DFT (PBEsol) predicts that Rh3Pt2Ni (space group C2/m) has a total magnetic moment per atom of 0.19 μB/atom.

PET-MAD-S 1.6+D3(BJ) (machine-learned potential) gives SrLiTeF (space group P4/nmm) an enthalpy of formation of -2.63 eV/atom.

DFT-LDA predicts that Pt2Pb3 (space group P-3m1) has a bulk modulus B_0 of 90 GPa.

DFT (PBEsol) predicts that PdPtCo2 (space group Pmmm) has a calculated E_g of 0.00 eV.

SevenNet-l3i5 (machine-learned potential) predicts that ZrSc2Hg (space group P4/mmm) has a frequency of the lowest Γ-point optical mode (negative values denote imaginary frequencies) of 33.05 1/cm.

SevenNet-0 (machine-learned potential) gives CuCsC2 (space group P4/mmm) a modulus of rigidity (Hill average) of 13.92 GPa, an aggregate Young's modulus Y (VRH) of 35.09 GPa, a c11 of 19.49 GPa, a c12 of 9.11 GPa, a c13 of -4.87 GPa and a c33 of 283.2 GPa.

r2SCAN meta-GGA gives Ir3CoLa2B4C2 (space group P-4m2) a density of 10.62 g/cm3 and an average nearest-neighbor distance ⟨d_NN⟩ of 1.945 angstrom.

PBEsol+DMFT predicts that V2Sn3Se10 (space group P-3m1) (at 8 GPa) has a highest long-lived on-site d-electron moment in the paramagnetic (PM) phase of 1.131 μ_B, a highest instantaneous on-site magnetic moment of the d electrons of 2.068 μ_B and a quasiparticle mass enhancement of 1.901.

r2SCAN meta-GGA gives Zr3Pb2O8 (space group C2/m) (at the lattice parameters of Ca2Zr3O8) a calculated E_g of 3.28 eV.

r2SCAN meta-GGA predicts that YCaNaF6 (space group P3) (remark: doubtful) has a hole effective mass m_h* harmonically averaged over directions of 2.103 mₑ.

r2SCAN+D3(BJ) predicts that Cs3H2F (space group Cmcm) has a calculated E_g of 3.00 eV.

HSE06+D3(BJ) predicts that BaP2O4H4 (space group Ccce) has a calculated minimum direct band gap of 6.736 eV and a hole effective mass m_h* harmonically averaged over directions of 1.474 mₑ.

r2SCAN meta-GGA predicts that Co8TiY3 (space group R3m) (remark: doubtful: the average over energy may be far from the value at the Fermi level itself, and can even change the other way) has an average DOS within approximately ±0.4 eV of the Fermi level of 0.845 states/eV per atom.

vdW-DF3-opt2 predicts that Ag2BeGeS4 (space group I-42m) has a volume of 19.5 Å³/atom.

DFT (PBEsol) gives In5P2As2Sb (space group C2) (remark: without LO-TO splitting) a highest-frequency Γ mode without LO–TO splitting of 311 1/cm.

PBEsol+SOC gives MnLa2MgO6 (space group R-3) a largest local spin magnetic moment μ_spin of 2.642 μ_B and a highest atom-resolved orbital moment m_L in absolute value of 0.020 μ_B.